DFT results

| Formula | Space group | Method | Result |
|---|---|---|---|
| triclinic C36H16N4O2 | P-1 | r2SCAN+rVV10 | electrons per atom (filled shells, C 2p) 2.6; band centre from the valence band top (filled shells, C 2p) -5.51 eV; electrons per atom (filled shells, H 1s) 0.7; band centre from the valence band top (filled shells, H 1s) -6.31 eV; electrons per atom (filled shells, O 2p) 4.6; band centre from the valence band top (filled shells, O 2p) -4.01 eV |
| monoclinic K2Zn3RhF12 | C2/m | r2SCAN | electrons per atom (filled shells, F 2p) 5.7; band centre from the Fermi level (filled shells, F 2p) -3.62 eV |
| monoclinic Na2CrSiO4(CO3) | P21/m | r2SCAN+U | electrons per atom (filled shells, O 2p) 4.9; band centre from the valence band top (filled shells, O 2p) -3.19 eV |
| HfZrAg3 | P4/nmm | r2SCAN | electrons per atom (filled shells, Hf 5d) 3.1; band centre from the Fermi level (filled shells, Hf 5d) -1.81 eV; electrons per atom (filled shells, Zr 4d) 3.2; band centre from the Fermi level (filled shells, Zr 4d) -2.14 eV; electrons per atom (filled shells, Ag 4d) 9.7; band centre from the Fermi level (filled shells, Ag 4d) -5.50 eV |
| cubic Nb6RhPd | Pm-3 | r2SCAN | electrons per atom (filled shells, Nb 4d) 4.2; band centre from the Fermi level (filled shells, Nb 4d) -2.21 eV; electrons per atom (filled shells, Rh 4d) 8.1; band centre from the Fermi level (filled shells, Rh 4d) -3.24 eV; electrons per atom (filled shells, Pd 4d) 9.0; band centre from the Fermi level (filled shells, Pd 4d) -4.05 eV |
| tetragonal TiNi5Ga2 | I4/mmm | r2SCAN | electrons per atom (filled shells, Ga 4p) 2.5; band centre from the Fermi level (filled shells, Ga 4p) -4.87 eV |
| monoclinic Pr2B5 | C2/c | r2SCAN | electrons per atom (filled shells, Pr 5d) 2.0; band centre from the Fermi level (filled shells, Pr 5d) -2.80 eV; electrons per atom (filled shells, B 2p) 2.4; band centre from the Fermi level (filled shells, B 2p) -4.45 eV |
| trigonal Sr2Pd4InSn | P-3m1 | r2SCAN | electrons per atom (filled shells, Pd 4d) 9.5; band centre from the Fermi level (filled shells, Pd 4d) -2.91 eV; electrons per atom (filled shells, In 5s) 1.3; band centre from the Fermi level (filled shells, In 5s) -5.88 eV; electrons per atom (filled shells, In 5p) 2.3; band centre from the Fermi level (filled shells, In 5p) -2.54 eV |
| rhombohedral Pb7SeBr12 | R-3 | r2SCAN+rVV10 | electrons per atom (filled shells, Pb 6s) 2.0; band centre from the valence band top (filled shells, Pb 6s) -6.73 eV; electrons per atom (filled shells, Pb 6p) 1.4; electrons per atom (filled shells, Se 4p) 4.7; band centre from the valence band top (filled shells, Se 4p) -1.54 eV; electrons per atom (filled shells, Br 4p) 5.4 |
| triclinic C8H18Cl2N6O4Pt | P-1 | r2SCAN+rVV10 | electrons per atom (filled shells, N 2p) 3.6; band centre from the valence band top (filled shells, N 2p) -5.68 eV; electrons per atom (filled shells, H 1s) 0.5; band centre from the valence band top (filled shells, H 1s) -6.63 eV; electrons per atom (filled shells, Cl 3p) 5.5; band centre from the valence band top (filled shells, Cl 3p) -2.59 eV |
| C4H16ClN8NpO6 | C2/c | r2SCAN+rVV10 | electrons per atom (filled shells, Np 6d) 1.6; band centre from the valence band top (filled shells, Np 6d) -4.67 eV; electrons per atom (filled shells, Np 5f) 3.9; band centre from the valence band top (filled shells, Np 5f) -1.37 eV; electrons per atom (filled shells, C 2p) 1.6; band centre from the valence band top (filled shells, C 2p) -7.73 eV |
| Fr2KInBi2 | Ibam | r2SCAN+rVV10 | electrons per atom (filled shells, K 3p) 6.0; band centre from the valence band top (filled shells, K 3p) -14.82 eV; electrons per atom (filled shells, In 5s) 1.2; band centre from the valence band top (filled shells, In 5s) -4.88 eV; electrons per atom (filled shells, In 5p) 1.9; electrons per atom (filled shells, Bi 6s) 1.7 |
| monoclinic V2NiP3 | C2/m | r2SCAN | electrons per atom (filled shells, V 3d) 4.0; band centre from the Fermi level (filled shells, V 3d) -2.16 eV; electrons per atom (filled shells, Ni 3d) 8.8; band centre from the Fermi level (filled shells, Ni 3d) -2.66 eV; electrons per atom (filled shells, P 3p) 3.7; band centre from the Fermi level (filled shells, P 3p) -4.11 eV |
| Ti8CN2 | C2/m | r2SCAN | electrons per atom (filled shells, Ti 3d) 2.8; band centre from the Fermi level (filled shells, Ti 3d) -1.57 eV; electrons per atom (filled shells, C 2p) 3.4; band centre from the Fermi level (filled shells, C 2p) -3.40 eV; electrons per atom (filled shells, N 2p) 4.2; band centre from the Fermi level (filled shells, N 2p) -4.94 eV |
| Mg3Pt12Ge | P4/mmm | r2SCAN | electrons per atom (filled shells, Pt 5d) 9.0; band centre from the Fermi level (filled shells, Pt 5d) -3.37 eV; electrons per atom (filled shells, Ge 4s) 1.6; band centre from the Fermi level (filled shells, Ge 4s) -8.57 eV; electrons per atom (filled shells, Ge 4p) 2.6; band centre from the Fermi level (filled shells, Ge 4p) -5.34 eV |
| monoclinic IrBiP | P21/c | r2SCAN | electrons per atom (filled shells, P 3p) 3.5; band centre from the valence band top (filled shells, P 3p) -4.35 eV |
| Ru2O2F3 | C2/c | r2SCAN | electrons per atom (filled shells, Ru 4d) 6.0; band centre from the valence band top (filled shells, Ru 4d) -3.58 eV; electrons per atom (filled shells, O 2p) 4.7; band centre from the valence band top (filled shells, O 2p) -5.81 eV; electrons per atom (filled shells, F 2p) 5.5; band centre from the valence band top (filled shells, F 2p) -5.68 eV |
| tetragonal Li2TiGeO5 | P4/nmm | r2SCAN | electrons per atom (filled shells, Ti 3d) 2.0; band centre from the valence band top (filled shells, Ti 3d) -2.63 eV; electrons per atom (filled shells, Ge 4s) 0.5; band centre from the valence band top (filled shells, Ge 4s) -6.80 eV; electrons per atom (filled shells, Ge 4p) 1.0; band centre from the valence band top (filled shells, Ge 4p) -3.99 eV |
| tetragonal Y2PtGa | P4/mmm | r2SCAN | electrons per atom (filled shells, Ga 4p) 2.4; band centre from the Fermi level (filled shells, Ga 4p) -2.17 eV |
| K2BaMnV2O8 | P-3m1 | r2SCAN+U | electrons per atom (filled shells, V 3d) 3.0; band centre from the valence band top (filled shells, V 3d) -3.81 eV; electrons per atom (filled shells, O 2p) 5.0; band centre from the valence band top (filled shells, O 2p) -2.82 eV |
| hexagonal Zr5Sn | P-62m | r2SCAN | electrons per atom (filled shells, Zr 4d) 3.1; band centre from the Fermi level (filled shells, Zr 4d) -1.54 eV; electrons per atom (filled shells, Sn 5s) 1.3; band centre from the Fermi level (filled shells, Sn 5s) -8.19 eV; electrons per atom (filled shells, Sn 5p) 3.0; band centre from the Fermi level (filled shells, Sn 5p) -3.06 eV |
| monoclinic SrPd2Sn2 | P21/m | r2SCAN | electrons per atom (filled shells, Pd 4d) 9.4; band centre from the Fermi level (filled shells, Pd 4d) -3.26 eV; electrons per atom (filled shells, Sn 5s) 1.5; band centre from the Fermi level (filled shells, Sn 5s) -7.48 eV; electrons per atom (filled shells, Sn 5p) 2.9; band centre from the Fermi level (filled shells, Sn 5p) -2.74 eV |
| cubic Ag2Zn2F7 | Fd-3m | r2SCAN | electrons per atom (filled shells, Ag 4d) 9.6; band centre from the Fermi level (filled shells, Ag 4d) -1.73 eV; electrons per atom (filled shells, Zn 3d) 10; band centre from the Fermi level (filled shells, Zn 3d) -3.37 eV; electrons per atom (filled shells, F 2p) 5.7; band centre from the Fermi level (filled shells, F 2p) -3.54 eV |
| tetragonal BaSr2CaPt | P4/mmm | r2SCAN | electrons per atom (filled shells, Ba 5p) 6.0; band centre from the Fermi level (filled shells, Ba 5p) -14.85 eV; electrons per atom (filled shells, Pt 5d) 9.6; band centre from the Fermi level (filled shells, Pt 5d) -2.86 eV |